Simulation summary

crystal & symmetry & case & functional & remark & result \\
\hline
GaN & P6₃mc & Cu_i at a perfect screw dislocation on the basal plane, Burgers vector 1/3⟨11-20⟩, line along ⟨11-20⟩, core structure: shuffle set, in the middle of a six-membered ring, one defect per 12.7 Å of line & HSE06 on r²SCAN geometries & the same calculation in r2SCAN missed its lab check in Si; the core shifts or is rebuilt, so it depends on the defects' spacing & binding energy to the dislocation (positive if they attract, Fermi level 0.16 eV above the valence band) 2.45 eV; binding energy to the dislocation (positive if they attract, Fermi level 2.98 eV above the valence band) 2.50 eV \\
bare monoclinic-phase ZrO₂ (-111) substrate & - & Cl atom (bonded to Mo; Cl-Mo 2.28 Å) of intact adsorbed MoOCl4, coverage 0.75 × 10¹⁴ cm⁻² & HSE06 ΔSCF on r²SCAN+rVV10 geometries & its lab check passed, but had no case like this; partly dissociated, with a bond stretched by over 18% & core-level Cl 2p3/2 binding energy (from the vacuum level of the adsorbate-free surface, calibrated to one measured line) 204.17 eV \\
Ni & Fm-3m & B interstitial, ferromagnetic state, in equilibrium with 1 bar B₂H₆ and 1 bar H₂, in the absence of compound formation & PBEsol on rescaled RPBE geometries & the same calculation in RPBE missed its lab check on heats of solution; beyond the dilute limit, so only a formal value & log10 of the solubility in B atoms per host atom (100 °C) 4.6; log10 of the solubility in B atoms per host atom (400 °C) 4.8; log10 of the solubility in B atoms per host atom (800 °C) 5.0 \\
gas-phase formation of Y(SiCl₃)Cl₂ and SiCl₄ from YCl₃ and Si₂Cl₆ by silylation & - & - & transition-state theory with Eckart tunneling on ωB97M-V//ωB97X-D3(BJ) & not checked against measurements & log10 of the reaction probability per collision (100 °C, high-pressure limit) -13.7; log10 of the reaction probability per collision (200 °C, high-pressure limit) -12.1; log10 of the reaction probability per collision (300 °C, high-pressure limit) -11.0; log10 of the reaction probability per collision (400 °C, high-pressure limit) -10.2 \\
H interstitial near the o-Hf₀.₅Zr₀.₅O₂(100)/a-Al₂O₃ interface & - & 3.5 Å from interface 1 in a-Al₂O₃, bonded to 1 O for q = +1 and to 2 Al for q = -1 & TASK & one site in one model; its depth differs with its charge; the same calculation in HSE06 missed its lab check & effective correlation energy U (charge 0) -3.57 eV \\
amorphous ternary oxide containing gallium and zinc in a mole ratio of 2 to 1 & - & Ga atom (bonded to 4 O; 3.57 Å from the defect) at an O vacancy holding one H (charge -1; as H on metal; the missing O was bonded to 3 Ga; nearest metals Ga at 1.5 Å, Ga at 1.7 Å, Ga at 2.1 Å, Zn at 3.6 Å and Ga at 3.6 Å) & LAK on r²SCAN geometries & such values missed their lab check; a learned potential made the glass; metals trap two of the electrons & quadrupole coupling C_Q of ⁷¹Ga -17.9 MHz \\
InGaZnO₄ & P2/m & N–vacancy defect pair (N_O–V_Zn), cations ordered, before electron capture at the O site with 3 In + 1 Zn (2.12 Å mean bond length), after it at the O site with 2 Ga + 2 Zn (1.99 Å mean bond length), net moment 0 μB at charge +3 and 1 μB at charge +2 & DD-r²SCAN & it has rearranged away from the named sites; the same atoms are lower as another defect; an unsure charge correction; such values missed their lab check & relaxation energy (charge +3, from the geometry of charge +2) 1.53 eV; Huang Rhys factor (charge +3, from the geometry of charge +2) 67; effective phonon energy (charge +3, along the +3/+2 configuration coordinate) 20 meV; relaxation energy (charge +2, from the geometry of charge +3) 1.75 eV; Huang Rhys factor (charge +2, from the geometry of charge +3) 60; effective phonon energy (charge +2, along the +3/+2 configuration coordinate) 26 meV \\
hexagonal La2O3 & P-3m1 & N on O's site next to N on O's site, charge +2, spin 1, on the O site with 6 La at a mean 2.73 Å and the O site with 4 La at a mean 2.39 Å, about Cs symmetry, nucleus: O with 6 La at 2.61 to 2.88 Å, 4.11 Å from the atom with the most spin, mean of 2 alike & HSE06 hybrid DFT & - & principal ¹⁷O hyperfine value (smallest in size) -0.15 MHz; principal ¹⁷O hyperfine value (middle in size) -0.28 MHz; principal ¹⁷O hyperfine value (largest in size) -2.18 MHz; core-polarization part of the isotropic ¹⁷O hyperfine coupling 0.41 MHz \\
*Mo(N(CH₃)₂)4 → *Mo(CH₃NCH₂)(N(CH₃)₂)3 + *H over Al/Mo(321) (Al precoverage 5.4 atoms/nm²) & - & in-plane cell area 1.67 nm² & harmonic transition-state theory on r²SCAN+rVV10//rev-vdW-DF2 & the same calculation in rev-vdW-DF2 missed its lab check on clean surfaces' barriers; may be too fast, as any rise to the separated fragments isn't counted & log10 of the forward rate constant in s⁻¹ (200 °C) 11.9; log10 of the forward rate constant in s⁻¹ (300 °C) 12.1; log10 of the forward rate constant in s⁻¹ (400 °C) 12.2; log10 of the reaction probability per collision from the gas (300 °C) 0.0 \\
*IrH(CO)₄ → *Ir(CO)₄ + *H on NH*-precovered Ir(111), 5.8 NH* nm⁻² & - & in-plane cell area 1.03 nm² & rev-vdW-DF2 & this method missed its lab check on clean surfaces' barriers; the layer rearranges into a higher form than its reference, and a lower one may exist & energy of the transition state relative to the gas-phase reactant -2.60 eV \\
clean (11-20) surface of the 4H polytype of SiC & - & C atom (bonded to 3 H and C) of intact adsorbed EtSH, coverage 0.93 × 10¹⁴ cm⁻² & r²SCAN ΔSCF on r²SCAN+rVV10 geometries & its lab check passed, but had no case like this; at best metastable, as a reacted form is lower & core-level C 1s binding energy (from the vacuum level of the adsorbate-free surface, calibrated to one measured line) 290.68 eV; core-level C 1s binding-energy shift (relative to the substrate's own line) 2.88 eV; initial-state part of the C 1s shift (relative to the substrate's own line) 0.99 eV; final-state (screening) part of the C 1s shift (relative to the substrate's own line) 1.89 eV \\
AlN(10-10), with one NH2 on each top Al and one H on each top N & - & reaction N-H* + N-Ta(NH2)4* → (N)2Ta(NH2)3* + NH3 (condensation; following N-H* + TaCl5 → N-TaCl4* + HCl and then N-TaCl4* + NH3 → N-TaCl3(NH2)* + HCl and then N-TaCl3(NH2)* + NH3 → N-TaCl2(NH2)2* + HCl and then N-TaCl2(NH2)2* + NH3 → N-TaCl(NH2)3* + HCl and then N-TaCl(NH2)3* + NH3 → N-Ta(NH2)4* + HCl; the grafted Ta is bonded to one N of the surface), 0.93 nm² cell & r²SCAN+rVV10 & not checked against measurements; a surface group had already gained or lost an atom, unlike in the equation; the path ends above the lowest product, and the step's own rise may be far lower; the starting fragment isn't quite the equation's & overall barrier (largest rise from any state to a later one, desorption included) 1.20 eV \\